Crystal & measured & Functional & Calculated band gap [eV] \\
\hline
rock-salt lithium iodide & band gap 6.1 eV (rock salt, mostly low-temperature values) & GW (G0W0 from PBE) & 5.97 \\